HSE06 hybrid DFT gives an added C atom (bonded to 1 O at 1.20 Å and 1 Zn at 2.02 Å with an angle of 141°; 0.5 Å into the amorphous InGa3Zn2O8 from the interface) at C on O's site with added H (charge +4; spin moment 1 μB; 1.0 Å into the amorphous InGa3Zn2O8 from the interface) in a stack of non-crystalline HfO₂ layer over a non-crystalline InGa₃Zn₂O₈ underlayer (remark: one small model of the interface; includes a wider rearrangement of the stack; atoms move off their sites; a lower structure may be missing) an intrinsic-atomic-orbital (IAO) charge of C (ground state) of -0.13 e.
HSE06 hybrid DFT predicts that a C atom (bonded to 4 Si at 1.88 to 1.89 Å; 6.1 Å into the 3C-SiC from the interface) in a stack of SiO2 on 3C-SiC(001) (remark: one small model of the interface) has an intrinsic-atomic-orbital (IAO) charge of C (ground state) of -1.05 e.